Computed values

Compound & Case & Functional & Remark & Result \\
\hline
amorphous SiO$_2$ with 4.1 OH/nm² & bis(ethylcyclopentadienyl)ruthenium adsorbed on a full inhibitor layer of butyltrihydroxysilane (bound by Si(nBu)(OH)3 + H* → SiC4H11O2* + H2O; 2.8 per nm²), in-plane cell area 1.45 nm² & r2SCAN+rVV10 & one patch of a glass that a learned potential made; the slab has a lower form & smallest separation between an H atom of the molecule and an O atom of an inhibitor 2.41 Å; vertical distance of the precursor's Ru above the undisturbed layer's highest heavy atom 0.2 Å; adsorbate net charge from Bader analysis 0.01 e \\
bare Ru(0001) slab & bis(ethylcyclopentadienyl)ruthenium adsorbed on a full inhibitor layer of HCOOH (bound by HCOOH → CHO2* + ½ H2; 7.6 per nm²), in-plane cell area 1.57 nm² & r2SCAN+rVV10 & - & smallest separation between an H atom of the molecule and an O atom of an inhibitor 2.27 Å; vertical distance of the precursor's Ru above the undisturbed layer's highest heavy atom 3.7 Å; adsorbate net charge from Bader analysis 0.02 e \\
amorphous Si$_3$N$_4$, surface groups: 4.3 NH$_2$/nm² + 4.3 NH/nm² & (1-ethyl-1,4-cyclohexadiene)(ethylbenzene)ruthenium adsorbed on a full inhibitor layer of acetic acid (bound by AcOH + NH2* → C2H3O2* + NH3; 4.3 per nm²), less one molecule per cell,, in-plane cell area 1.16 nm² & r2SCAN+rVV10 & crowded by its periodic images; one patch of a glass that a learned potential made; the slab has a lower form & smallest separation between an H atom of the molecule and an O atom of an inhibitor 2.22 Å; vertical distance of the precursor's Ru above the undisturbed layer's highest heavy atom 1.3 Å; adsorbate net charge from Bader analysis 0.02 e \\
amorphous HfO$_2$ with 6.7 OH/nm² & (cyclopentadienyl)tris(dimethylamido)hafnium adsorbed on a full inhibitor layer of acetic acid (bound by AcOH + OH* → C2H3O2* + H2O; 6.7 per nm²), less one molecule per cell,, in-plane cell area 1.19 nm² & r2SCAN+rVV10 & a better pose may have been missed; one patch of a glass that a learned potential made & smallest separation between an H atom of the molecule and an O atom of an inhibitor 2.45 Å; vertical distance of the precursor's Hf above the undisturbed layer's highest heavy atom 2.6 Å; adsorbate net charge from Bader analysis 0.02 e \\